Computed values

When the Os_{Si} defect in β-Si₃N₄ (total spin moment of 2 μB in the -4 charge state and 1 μB in the -5 charge state, with a metastable structure in the -5 charge state) is calculated with DD-r2SCAN + one-dimensional multiphonon theory with HSE06 coupling (remark: one charge is never the lowest (negative U); the spin is unsure; an unsure charge correction; the repulsion is overstated; such values missed their lab check badly, and real capture can be far faster), the electron-capture cross section of the -4 charge state at 300 K, direct multiphonon process is 2.1e-23 cm².